Calculated properties

In the lab, YMnO3 (P63cm) shows an optical gap of 1.28 eV (hexagonal, single crystal, 298 K, absorption edge). According to HSE06 hybrid DFT, yttrium manganate (YMnO3) (space group P6_3cm, no. 185) has a computed E_g^dir of 2.59 eV.

According to HSE06 hybrid DFT, Cs2KCmF6 (space group P-1, no. 2) has a computed E_g^dir of 6.03 eV and a computed electronic band gap E_g with SOC included of 5.31 eV.

According to HSE06 hybrid DFT, CaScF5 (space group C2/c, no. 15) has a computed E_g^dir of 8.97 eV and a computed electronic band gap E_g with SOC included of 8.97 eV.

At the HSE06 hybrid DFT level, barium tetrachloroaluminate (BaAl2Cl8) (space group P2/c, no. 13) shows a computed E_g^dir of 7.00 eV and a computed electronic band gap E_g with SOC included of 6.93 eV.

According to HSE06 hybrid DFT, MgTaMoO6 (space group P42nm) has a computed E_g^dir of 1.94 eV.

According to HSE06 hybrid DFT, NaAc4AuO8 (space group Cmmm) has a computed E_g^dir of 3.46 eV, a computed electronic band gap E_g with SOC included of 3.36 eV and a computed direct gap E_g,dir with spin-orbit coupling included of 3.38 eV.

At the HSE06 hybrid DFT level, NiAuF5 (space group C2/c) shows a computed E_g^dir of 3.28 eV and a computed electronic band gap E_g with SOC included of 3.28 eV.

At the HSE06 hybrid DFT level, TlTiF5 (space group Imma, no. 74) shows a computed E_g^dir of 4.25 eV, a computed electronic band gap E_g with SOC included of 4.21 eV and a computed direct gap E_g,dir with spin-orbit coupling included of 4.25 eV.

At the r2SCAN+U level, SrGeVO5 (space group C2/c, no. 15) shows a computed E_g^dir of 0.86 eV.

According to r2SCAN meta-GGA, La3CuO2Se3 (space group Pnma) has a computed E_g^dir of 1.04 eV.

At the HSE06 hybrid DFT level, CsKNi2Cl8 (space group R-3, no. 148) shows a computed E_g^dir of 2.73 eV.

At the HSE06 hybrid DFT level, Ba3Pb2ThO9 (space group P-3m1, no. 164) shows a computed E_g^dir of 2.10 eV, a computed electronic band gap E_g with SOC included of 1.86 eV and a computed direct gap E_g,dir with spin-orbit coupling included of 1.88 eV.

At the r2SCAN+rVV10 level, C10H16N2O3S4 (space group C2/c) shows a computed E_g^dir of 3.06 eV.

According to r2SCAN+U, KBa2V2F11 (space group C2/m, no. 12) has a computed E_g^dir of 1.81 eV.

According to HSE06 hybrid DFT, BaTmCo4O7 (space group P1) (remark: 4f levels left out) has a computed E_g^dir of 1.98 eV.

According to HSE06 hybrid DFT, FrLiCdSe2 (space group I-4m2, no. 119) has a computed E_g^dir of 2.46 eV, a computed electronic band gap E_g with SOC included of 2.30 eV and a computed direct gap E_g,dir with spin-orbit coupling included of 2.30 eV.